Simulation summary

RbMnHfF7 in Cmcm by r2SCAN+U → me* along c 0.54 m_e, electron effective mass me* along the b direction 0.59 m_e, electron effective mass along a 0.59 m_e
TlAg2CuF6 in P-1 by r2SCAN+U → ΔE_hull 30 meV/atom, density 6.84 g cm⁻³, formation energy with SOC -1.611 eV per atom
Ba4ScU3O12 in C2/m by r2SCAN+U → ΔE_hull 26 meV/atom, density 7.58 g cm⁻³
Ti2Ni2Rh in P4/mbm by r2SCAN → C11 268 GPa, C12 199 GPa, C13 136 GPa, C33 287 GPa, C44 67.9 GPa, C66 75.7 GPa